Calculated properties

DD-PBE0 on HSE06 geometries run on wurtzite aluminium nitride [P63mc], Mo replacing Al, charge -1, spin 2, about C1 symmetry, nucleus: N with 3 Al at 1.86 Å and 1 Mo at 2.12 Å, 2.12 Å from the atom with the most spin finished: isotropic ¹⁴N hyperfine coupling a = -1.64 MHz, axial ¹⁴N hyperfine coupling b (A∥ = a + 2b) = -0.77 MHz, quadrupole coupling eQVzz/h of ¹⁴N = 0.63 MHz, net spin on the atom (in its Voronoi cell) = 0.124 electrons